PBE+D4 run on γ-GaSe [R3m, no. 160], neutral Ga on the Se site (site 1 of 2), 52-atom simulation cell, Se-rich chemical potentials finished: formation energy = 4.2 eV
PBEsol+D3(BJ) run on β-Si3N4, neutral missing N atom (site 1 of 2), 42-atom simulation cell, N-rich chemical potentials (remark: doubtful: it includes the strain energy of another functional's geometry) finished: formation energy = 6.2 eV
optB88-vdW run on Ta4CN [P-3m1, no. 164], neutral missing N atom, pure-element reservoirs, 24-atom supercell (remark: doubtful: it includes the strain energy of another functional's geometry) finished: formation energy = 3.5 eV
DFT-r2SCAN run on W2NbTaS8 [Imm2, no. 44], neutral missing S atom (site 2 of 4), pure-element reservoirs, 24-atom supercell (remark: doubtful: it includes the strain energy of another functional's geometry) finished: formation energy = 2.4 eV
DFT-PBE run on epsilon-Ti2N [P4_2/mnm, no. 136], neutral missing Ti atom, 24-atom simulation cell, N-rich chemical potentials finished: formation energy = 1.7 eV
SevenNet-0 (machine-learned potential) run on GeSi5N8 [Pm, no. 6], neutral missing N atom (site 2 of 8), pure-element reservoirs, 28-atom supercell finished: formation energy = 4.0 eV
SevenNet-l3i5 (machine-learned potential) run on graphite (C) [P6_3/mmc, no. 194], neutral C vacancy (site 1 of 2), pure-element reservoirs, 36-atom supercell (remark: doubtful: it includes the strain energy of another functional's geometry) finished: formation energy = 7.4 eV
DFT-PBE run on TiMo2PtS8 [P3m1], neutral Mo vacancy (site 2 of 2), 36-atom cell, from the pure elements (remark: doubtful: it includes the strain energy of another functional's geometry) finished: formation energy = 5.8 eV
AM05 run on MoW3Si8 [P2/m, no. 10], neutral missing Si atom (site 1 of 4), pure-element reservoirs, 24-atom supercell (remark: doubtful: it includes the strain energy of another functional's geometry) finished: formation energy = 3.4 eV
DFT-r2SCAN run on Ta3NbC3Si [Immm], neutral Ta vacancy (next to 5 C and 1 Si), 32-atom cell, from the pure elements finished: formation energy = 1.3 eV
DFT-PBE run on TiSe2, neutral Ti vacancy in a sheet, 36-atom cell, Ti-rich (remark: doubtful) finished: formation energy = 5.8 eV
MACE-MPA-0 (machine-learned potential) run on PbSi5C6 [P3m1, no. 156], neutral Si on the C site (site 2 of 6), pure-element reservoirs, 36-atom supercell finished: formation energy = 3.0 eV
PET-OMat-S (machine-learned potential) run on D022-Ga3Ti, neutral H in an interstitial position, 36-atom simulation cell, Ti-rich chemical potentials finished: formation energy = 0.6 eV
PBE+rVV10L run on Ge3Si3N8 [C2], neutral Ge-on-Si antisite (site 2 of 2), 28-atom cell, from the pure elements (remark: doubtful: it includes the strain energy of another functional's geometry) finished: formation energy = 2.6 eV
DFT-PBE run on Ga5As4Sb [Cm], neutral Ga-on-As antisite (site 2 of 4), 30-atom cell, from the pure elements (remark: doubtful) finished: formation energy = 1.7 eV
AM05 run on Cd2Mg5O7 [C2/m, no. 12], neutral missing O atom (site 3 of 4), pure-element reservoirs, 42-atom supercell (remark: doubtful: it includes the strain energy of another functional's geometry) finished: formation energy = 5.3 eV
DFT-r2SCAN run on Ti2MgO4 [I4_1/amd, no. 141], neutral missing Mg atom, pure-element reservoirs, 28-atom supercell finished: formation energy = 1.7 eV
SevenNet-0 (machine-learned potential) run on TiZrSe3Te [Pm, no. 6], neutral Zr on the Ti site, pure-element reservoirs, 24-atom supercell (remark: doubtful: it includes the strain energy of another functional's geometry) finished: formation energy = -0.3 eV
PET-OMat-S (machine-learned potential) run on HgLi2I4 [P-42m, no. 111], neutral missing I atom, pure-element reservoirs, 28-atom supercell finished: formation energy = 1.7 eV
PBE+D4 run on anti-Th3P4-type La4Sb3, neutral missing Sb atom, 28-atom simulation cell, La-rich chemical potentials (remark: doubtful: it includes the strain energy of another functional's geometry) finished: formation energy = 1.3 eV
DFT (LDA) run on BiSbTe3, neutral Te on the Bi site in a sheet, pure-element reservoirs, 20-atom supercell (remark: doubtful: it includes the strain energy of another functional's geometry) finished: formation energy = 1.1 eV
DFT-r2SCAN run on Cd2SSe [P3m1, no. 156], neutral missing Cd atom (next to 1 S and 3 Se), pure-element reservoirs, 32-atom supercell (remark: doubtful: it includes the strain energy of another functional's geometry) finished: formation energy = 3.6 eV
PBE+D3(BJ) run on WTaS2Se2 [P3m1, no. 156], neutral missing Ta atom, pure-element reservoirs, 24-atom supercell finished: formation energy = 4.4 eV
PBE+D3(BJ) run on Sb2Se2Te [R-3m], neutral Sb vacancy, 35-atom cell, from the pure elements finished: formation energy = 1.7 eV